DFT results

Formula	Case	Method	Remark	Result
Cu(111) (clean surface)	ordered monolayer of the carboxylic acid C12H22O2 (R-COOH → RCOO* + ½ H2, R = undec-10-enyl), 1-molecule cell, 3.64 molecules/nm²	optB88-vdW on rev-vdW-DF2 geometries	this kind of calculation missed its lab check; such changes were mostly too negative; noisy by about 0.05 eV	change in work function after coating (Δφ) -0.65 eV
Co(0001) (clean surface)	ordered monolayer of the carboxylic acid C3H6O2 (R-COOH → RCOO* + ½ H2, R = ethyl), 2-molecule cell, 5.44 molecules/nm²	optB88-vdW on rev-vdW-DF2 geometries	this kind of calculation missed its lab check; such changes were mostly too negative; noisy by about 0.05 eV	change in work function after coating (Δφ) -1.54 eV
bare TiN(100)	ordered monolayer of the amine C6H7N (R-NH2 → RNH2*, R = phenyl), 3.2 molecules per nm², 2 per cell	rev-vdW-DF2	this kind of calculation missed its lab check; such changes were mostly too negative	change in work function after coating (Δφ) -0.83 eV
adsorbate-free Cu₂O(111)	ordered monolayer of the thiol C12H23F3S (R-SH → RS* + H*, R = 12,12,12-trifluorododecyl, H* on a surface anion), 2-molecule cell, 2.15 molecules/nm²	BEEF-vdW on rev-vdW-DF2 geometries	this kind of calculation missed its lab check; such changes were mostly too negative; a non-stoichiometric surface may be more stable; includes a rearrangement of the surface	coating-induced work function change Δφ from the vacuum level shift under flat-band conditions -0.35 eV
hydroxylated α-Al₂O₃(0001) surface with 15.3 bridging OH groups per nm²	ordered monolayer of the silanetriol C12H12O3Si (O-H* + R-Si(OH)3 → O-Si(OH)2R* + H2O, R = biphenyl-4-yl), 2-molecule cell, 3.41 molecules/nm²	r²SCAN+rVV10 on rev-vdW-DF2 geometries	this kind of calculation missed its lab check; such changes were mostly too negative; the silanes aren't cross-linked	coating-induced work function change Δφ from the vacuum level shift under flat-band conditions 0.58 eV
Ag(111) (clean surface)	ordered monolayer of the thiol C18H38S (R-SH → RS* + ½ H2, R = octadecyl), 1-molecule cell, 4.63 molecules/nm²	rev-vdW-DF2	this kind of calculation missed its lab check; without the metal adatoms that real thiolates bind; such changes were mostly too negative	change in work function after coating (Δφ) -0.58 eV
Au(111) (clean surface)	ordered monolayer of the phosphonic acid C12H27O3P (R-PO(OH)2 → RPO3* + H2, R = dodecyl), 1-molecule cell, 4.58 molecules/nm²	rev-vdW-DF2	this kind of calculation missed its lab check; such changes were mostly too negative; without the herringbone reconstruction	change in work function after coating (Δφ) -0.06 eV
H/Si(111) (1 ML, on-top sites)	ordered monolayer of the alkene C10H20 (Si-H* + R-CH=CH2 → Si-CH2CH2R*, R = octyl), 2-molecule cell, 3.91 molecules/nm²	optB88-vdW on rev-vdW-DF2 geometries	this kind of calculation missed its lab check; such changes were mostly too negative	coating-induced work function change Δφ from the vacuum level shift under flat-band conditions -0.74 eV
bare (001) surface of the monoclinic polymorph of HfO₂	ordered monolayer of the thiol C12H26S (R-SH → RS* + H*, R = dodecyl, H* on a surface anion), 1-molecule cell, 3.79 molecules/nm²	rev-vdW-DF2	this kind of calculation missed its lab check; such changes were mostly too negative	coating-induced work function change Δφ from the vacuum level shift under flat-band conditions -1.23 eV
Ta(110) (clean surface)	ordered monolayer of the thiol C4H10S (R-SH → RS* + ½ H2, R = butyl), 2-molecule cell, 3.72 molecules/nm²	rev-vdW-DF2	this kind of calculation missed its lab check; such changes were mostly too negative	change in work function after coating (Δφ) -2.16 eV
α-quartz SiO₂(0001) with a surface concentration of geminal silanols of 9.7 × 10¹⁴ cm⁻²	ordered monolayer of the silanetriol C4H12O3Si (O-H* + R-Si(OH)3 → O-Si(OH)2R* + H2O, R = butyl), 1-molecule cell, 4.87 molecules/nm²	optB88-vdW on rev-vdW-DF2 geometries	this kind of calculation missed its lab check; such changes were mostly too negative; the silanes aren't cross-linked; includes a rearrangement of the surface	coating-induced work function change Δφ from the vacuum level shift under flat-band conditions -1.43 eV
Mo(110) (clean surface)	ordered monolayer of the carboxylic acid C11H5F17O2 (R-COOH → RCOO* + ½ H2, R = 1H,1H,2H,2H-perfluorodecyl), 1-molecule cell, 2.38 molecules/nm²	BEEF-vdW on rev-vdW-DF2 geometries	this kind of calculation missed its lab check; such changes were mostly too negative; a carboxylate has bent over, and binds through its carbon too	change in work function after coating (Δφ) 0.67 eV
W(110) (clean surface)	ordered monolayer of the phosphonic acid C8H19O3P (R-PO(OH)2 → RPO3H* + ½ H2, R = octyl), 1-molecule cell, 4.72 molecules/nm²	BEEF-vdW on rev-vdW-DF2 geometries	this kind of calculation missed its lab check; such changes were mostly too negative	change in work function after coating (Δφ) -3.03 eV
bare (1̄11) surface of the monoclinic polymorph of ZrO₂	ordered monolayer of the carboxylic acid C9H18O2 (R-COOH → RCOO* + H*, R = octyl, H* on a surface anion), 1-molecule cell, 2.25 molecules/nm²	rev-vdW-DF2	this kind of calculation missed its lab check; such changes were mostly too negative	coating-induced work function change Δφ from the vacuum level shift under flat-band conditions -1.15 eV
bare Ru(0001)	ordered monolayer of the phosphonic acid C10H6F17O3P (R-PO(OH)2 → RPO3* + H2, R = 1H,1H,2H,2H-perfluorodecyl), 2.65 molecules per nm², 1 per cell	optB88-vdW on rev-vdW-DF2 geometries	this kind of calculation missed its lab check; such changes were mostly too negative; noisy by about 0.05 eV	change in work function after coating (Δφ) 0.75 eV
bare monoclinic WO3(001)	ordered monolayer of the sulfonic acid C18H38O3S (R-SO3H → RSO3* + H*, R = octadecyl, H* on a surface anion), 1.84 molecules per nm², 1 per cell	r²SCAN+rVV10 on rev-vdW-DF2 geometries	this kind of calculation missed its lab check; such changes were mostly too negative; protons moved, so the layer isn't quite the equation's product	coating-induced work function change Δφ from the vacuum level shift under flat-band conditions -0.47 eV
TiO₂ (anatase, (101) surface, no adsorbates)	ordered monolayer of the carboxylic acid C19H38O2 (R-COOH → RCOO* + H*, R = octadecyl, H* on a surface anion), 2-molecule cell, 5.17 molecules/nm²	optB88-vdW on rev-vdW-DF2 geometries	this kind of calculation missed its lab check; such changes were mostly too negative	coating-induced work function change Δφ from the vacuum level shift under flat-band conditions -0.97 eV
Ir(111) (clean surface)	ordered monolayer of the thiol C12H26S (R-SH → RS* + ½ H2, R = dodecyl), 1-molecule cell, 5.24 molecules/nm²	BEEF-vdW on rev-vdW-DF2 geometries	this kind of calculation missed its lab check; such changes were mostly too negative	change in work function after coating (Δφ) -2.19 eV
β-Si₃N₄(0001) surface with 6.0 OH/nm² and 6.0 NH/nm²	ordered monolayer of the aminosilane C8H21NSi (O-H* + R-SiMe2(NMe2) → O-SiMe2R* + HNMe2, R = butyl), 1-molecule cell, 2 molecules/nm²	BEEF-vdW on rev-vdW-DF2 geometries	this kind of calculation missed its lab check; such changes were mostly too negative	coating-induced work function change Δφ from the vacuum level shift under flat-band conditions -1.09 eV
adsorbate-free AlN(101̄0)	ordered monolayer of the thiol C12H26S (R-SH → RS* + H*, R = dodecyl, H* on a surface anion), 2-molecule cell, 4.32 molecules/nm²	optB88-vdW on rev-vdW-DF2 geometries	this kind of calculation missed its lab check; such changes were mostly too negative	coating-induced work function change Δφ from the vacuum level shift under flat-band conditions -0.41 eV